Calculated properties

Ru2TiSi (Fm-3m), temperature: 600 K; r2SCAN; κph: 17 W m⁻¹ K⁻¹; isotopically pure κph: 19 W m⁻¹ K⁻¹; lattice thermal conductivity κL for 100 nm grains: 14 W m⁻¹ K⁻¹; phonon thermal diffusivity Dph: 5.6 mm²/s; volumetric specific heat at constant volume: 3.03 MJ/(m³ K); Cv-weighted anharmonic phonon linewidth as % of frequency: 0.74
CaCuGe2O6 (P21/c), at 300 K; r2SCAN; κph: 3.4 W m⁻¹ K⁻¹; isotopically pure κph: 3.4 W m⁻¹ K⁻¹; lattice thermal conductivity κL for 100 nm grains: 2.7 W m⁻¹ K⁻¹; phonon thermal diffusivity Dph: 1.3 mm²/s; volumetric specific heat at constant volume: 2.64 MJ/(m³ K); Cv-weighted anharmonic phonon linewidth as % of frequency: 2.2
RuO(PO4) (C2/c), at 300 K; r2SCAN; κph: 10 W m⁻¹ K⁻¹; isotopically pure κph: 10 W m⁻¹ K⁻¹; lattice thermal conductivity κL for 100 nm grains: 6.9 W m⁻¹ K⁻¹; phonon thermal diffusivity Dph: 4.5 mm²/s; volumetric specific heat at constant volume: 2.33 MJ/(m³ K); Cv-weighted anharmonic phonon linewidth as % of frequency: 1.6
Ba2CoSbO6 (I4/mmm), temperature: 600 K; r2SCAN+U; κph: 2.7 W m⁻¹ K⁻¹; isotopically pure κph: 2.7 W m⁻¹ K⁻¹; lattice thermal conductivity κL for 100 nm grains: 2.3 W m⁻¹ K⁻¹; phonon thermal diffusivity Dph: 0.91 mm²/s; volumetric specific heat at constant volume: 2.94 MJ/(m³ K); Cv-weighted anharmonic phonon linewidth as % of frequency: 5.3
In2SnSe (I-42d), temperature: 300 K; r2SCAN+rVV10; κph: 3.9 W m⁻¹ K⁻¹; isotopically pure κph: 3.9 W m⁻¹ K⁻¹; lattice thermal conductivity κL for 100 nm grains: 2.1 W m⁻¹ K⁻¹; phonon thermal diffusivity Dph: 3.2 mm²/s; volumetric specific heat at constant volume: 1.23 MJ/(m³ K); Cv-weighted anharmonic phonon linewidth as % of frequency: 2.1
Nb2Co2AlBi (I-42d), temperature: 600 K; r2SCAN; κph: 5.7 W m⁻¹ K⁻¹; isotopically pure κph: 5.7 W m⁻¹ K⁻¹; lattice thermal conductivity κL for 100 nm grains: 3.9 W m⁻¹ K⁻¹; phonon thermal diffusivity Dph: 2.4 mm²/s; volumetric specific heat at constant volume: 2.37 MJ/(m³ K); Cv-weighted anharmonic phonon linewidth as % of frequency: 1.3
Bi2Se2S (R-3m), at 300 K; r2SCAN+rVV10; κph: 2.3 W m⁻¹ K⁻¹; isotopically pure κph: 2.4 W m⁻¹ K⁻¹; lattice thermal conductivity κL for 100 nm grains: 1.6 W m⁻¹ K⁻¹; phonon thermal diffusivity Dph: 1.6 mm²/s; volumetric specific heat at constant volume: 1.43 MJ/(m³ K); Cv-weighted anharmonic phonon linewidth as % of frequency: 3.2
TlCuHfSe3 (Cmcm), temperature: 300 K; r2SCAN; κL,a: 1.4 W m⁻¹ K⁻¹; κL along b: 0.34 W m⁻¹ K⁻¹; lattice thermal conductivity κl in the c direction: 1.0 W m⁻¹ K⁻¹
VP2S6 (P1), temperature: 300 K; r2SCAN+rVV10; κL,a: 10 W m⁻¹ K⁻¹; κL along b: 9.7 W m⁻¹ K⁻¹; lattice thermal conductivity κl in the c direction: 3.6 W m⁻¹ K⁻¹
La3WO6(BO3) (P63), temperature: 300 K; r2SCAN; κL,a: 1.1 W m⁻¹ K⁻¹; κL along b: 1.1 W m⁻¹ K⁻¹; lattice thermal conductivity κl in the c direction: 1.5 W m⁻¹ K⁻¹
CdBe2Se3 (Fdd2), temperature: 300 K; r2SCAN; κph: 6.6 W m⁻¹ K⁻¹; isotopically pure κph: 6.8 W m⁻¹ K⁻¹; lattice thermal conductivity κL for 100 nm grains: 2.6 W m⁻¹ K⁻¹; phonon thermal diffusivity Dph: 3.8 mm²/s; volumetric specific heat at constant volume: 1.75 MJ/(m³ K); Cv-weighted anharmonic phonon linewidth as % of frequency: 0.92
NaNd(SO4)2 (P-1), temperature: 300 K; r2SCAN; κL,a: 1.7 W m⁻¹ K⁻¹; κL along b: 1.5 W m⁻¹ K⁻¹; lattice thermal conductivity κl in the c direction: 1.4 W m⁻¹ K⁻¹
Sc2Se2S (Immm), temperature: 600 K; r2SCAN; κph: 4.3 W m⁻¹ K⁻¹; isotopically pure κph: 4.3 W m⁻¹ K⁻¹; lattice thermal conductivity κL for 100 nm grains: 3.1 W m⁻¹ K⁻¹; phonon thermal diffusivity Dph: 2.4 mm²/s; volumetric specific heat at constant volume: 1.75 MJ/(m³ K); Cv-weighted anharmonic phonon linewidth as % of frequency: 3.6
K2Sc2SnS6 (C2/m), at 300 K; r2SCAN+rVV10; κL,a: 3.3 W m⁻¹ K⁻¹; κL along b: 3.0 W m⁻¹ K⁻¹; lattice thermal conductivity κl in the c direction: 1.7 W m⁻¹ K⁻¹
iron orthotantalate (Pbcn), temperature: 300 K; r2SCAN+U; κL,a: 5.7 W m⁻¹ K⁻¹; κL along b: 6.3 W m⁻¹ K⁻¹; lattice thermal conductivity κl in the c direction: 6.9 W m⁻¹ K⁻¹
BaAl2P2 (P21/c), at 300 K; r2SCAN; κL,a: 3.0 W m⁻¹ K⁻¹; κL along b: 3.2 W m⁻¹ K⁻¹; lattice thermal conductivity κl in the c direction: 3.7 W m⁻¹ K⁻¹